First-principles data

OH adsorbed on the Ir(111) surface precovered with 7.8 × 10^14 CO/cm², supercell area of 1.03 nm² by RPBE//rev-vdW-DF2 (remark: the same calculation in rev-vdW-DF2 missed its lab check on clean surfaces) => formation energy (reference species: H2O(g), H2(g)) 1.06 eV, change in adsorption energy relative to the clean surface (positive = weaker binding) 0.39 eV
N on O's site near the interface of SiO2 on Si3N4, 1.4 Å into the amorphous SiO2 from interface 2, at a site bonded to 2 Si, Fermi level at the VBM of amorphous Si3N4, against N2 molecules and O2 molecules by r2SCAN (remark: one site in one model; not checked against measurements) => ΔEf, charge state +1 5.55 eV, ΔEf, charge state 0 4.94 eV, ΔEf, charge state -1 5.59 eV
SiH adsorbate on Si-terminated Mo3Si(110) bearing 4.4 Cl atoms nm⁻², supercell area of 1.35 nm² by RPBE//rev-vdW-DF2 (remark: the same calculation in rev-vdW-DF2 missed its lab check on clean surfaces) => formation energy (reference species: SiH4(g), H2(g)) -0.48 eV
CH2CH2OH adsorbed on the Rh(111) surface precovered with 3.0 × 10^14 CH2CHCH2/cm², supercell area of 1.01 nm² by r²SCAN+rVV10//rev-vdW-DF2 (remark: the same calculation in rev-vdW-DF2 missed its lab check on clean surfaces; the slab's lower magnetic state isn't used) => ΔEf (vs. CH4(g), H2O(g), H2(g)) 1.80 eV, change in adsorption energy relative to the clean surface (positive = weaker binding) 0.42 eV
Al(CH3CH(CH2)CH3)Cl adsorbed on Al/Ru-terminated RuAl(110) by rev-vdW-DF2 (remark: this method missed its lab check) => formation energy w.r.t. Al(s) + CH4(g) + HCl(g) + H2(g) -0.64 eV
Co(CH3N(CH3)CH2CHN(CH3)CH3)Cl2 adsorbed on Co(0001) by optB88-vdW//rev-vdW-DF2 (remark: the same calculation in rev-vdW-DF2 missed its lab check; some starts fell apart, so it may be short-lived) => formation energy w.r.t. Co(s) + CH4(g) + NH3(g) + HCl(g) + H2(g) 3.14 eV
C2H5 adsorbed on the (0001) surface of ruthenium precovered with 1.3 hfac per nm², 1.59 nm² cell, hfac: hexafluoroacetylacetonate by optB88-vdW//rev-vdW-DF2 (remark: the same calculation in rev-vdW-DF2 missed its lab check on clean surfaces) => formation energy (reference species: CH4(g), H2(g)) 0.64 eV
Al(N(CH3)2)3I adsorbed on Al/Cu-terminated θ-CuAl2(101) by RPBE//rev-vdW-DF2 (remark: the same calculation in rev-vdW-DF2 missed its lab check) => formation energy w.r.t. Al(s) + CH4(g) + NH3(g) + HI(g) + H2(g) 5.06 eV
RuSi (Pm-3m), neutral Si vacancy by r2SCAN (remark: not checked against measurements) => E_form vs. elemental bulk Si 0.27 eV
missing Si atom near the SiO2/4H-SiC(1-100) interface, 1.0 Å into the 4H-SiC from interface 1, at a site bonded to 3 C + 1 O, Fermi level at the VBM of 4H-SiC, against Si by HISS (remark: one site in one model; the defect moves or rebonds away from this site; includes a wider rearrangement of the stack; not checked against measurements) => ΔEf, charge state +2 3.19 eV, ΔEf, charge state +1 4.25 eV, ΔEf, charge state 0 6.28 eV, ΔEf, charge state -1 8.82 eV
COOH on Cp-precovered Mo(321) (2.4 Cp/nm²), supercell area of 1.67 nm² by rev-vdW-DF2 (remark: this method missed its lab check on clean surfaces; the layer has a lower arrangement that the search missed) => ΔEf (vs. H2O(g), CH4(g), H2(g)) 0.70 eV
an O vacancy near the interface of HfSiO4 on Si(001), 0.7 Å into the amorphous HfSiO4 from interface 2, the lower (001) face of Si against HfSiO4, at a site bonded to 2 Hf + 1 Si, Fermi level at the VBM of Si, against O2 molecules by HSE06 (remark: one site in one model; not converged with the cell's size; a lower structure may be missing; not checked against measurements) => ΔEf, charge state +2 5.14 eV
CH3CC adsorbed on the Al(CH3)-precovered (5.3 nm⁻²), Al/Ni-terminated NiAl(110) surface, supercell area of 0.94 nm² by rev-vdW-DF2 (remark: this method missed its lab check on clean surfaces) => formation energy (reference species: CH4(g), H2(g)) 3.69 eV, change in adsorption energy relative to the clean surface (positive = weaker binding) 0.16 eV
iron on the gallium site near the interface of a-Al2O3 on a-InGa3Zn2O8, 0.4 Å into the amorphous InGa3Zn2O8 from interface 1, at a site bonded to 4 O, Fermi level at the VBM of amorphous InGa3Zn2O8, against bcc Fe and α-Ga by HSE06 (remark: one site in one model; includes a wider rearrangement of the stack; not converged with the cell's size; an unsure charge correction; a hybrid's energy for a metal is a doubtful reference; not checked against measurements) => ΔEf, charge state +3 -3.12 eV, ΔEf, charge state +2 -2.34 eV, ΔEf, charge state +1 -1.27 eV
interstitial H near the interface of Al2O3 on cation-terminated In0.5Ga0.5As(001), 7.3 Å into the In0.5Ga0.5As from interface 1, the upper cation-terminated (001) face of In0.5Ga0.5As against Al2O3, bonded to 1 As at charge +1, bonded to 1 Ga at charge -1, Fermi level at the VBM of In0.5Ga0.5As, against H2 molecules by r2SCAN (remark: one site in one model; not checked against measurements) => ΔEf, charge state +1 0.84 eV, ΔEf, charge state 0 1.63 eV, ΔEf, charge state -1 1.90 eV
SiHI2 adsorbed on Si-terminated IrSi(011) (axes b < a < c) precovered with 19.1 Ir per nm², supercell area of 1.57 nm² by RPBE//rev-vdW-DF2 (remark: the same calculation in rev-vdW-DF2 missed its lab check on clean surfaces; the surface itself rearranges; an adsorbed state may be short-lived) => ΔEf (vs. HI(g), SiH4(g), H2(g)) -2.85 eV